First-principles data

Calculations on a Mg–N defect pair (Mg_Si–N_C) in 4H-SiC (P6₃mc, no. 186) (4H polytype, charge 0, spin 1/2, on the hexagonal site of C and the quasi-cubic site of Si, about C1 symmetry, nucleus: Si with 4 C at 1.85 to 1.88 Å, 1.85 Å from the atom with the most spin, mean of 2 alike) with r2SCAN on HSE06 geometries (remark: the isotropic part lacks core polarization) yield an A_iso(²⁹Si) of 24.9 MHz and an anisotropic ²⁹Si hyperfine constant b (A∥ = a + 2b) of -0.66 MHz.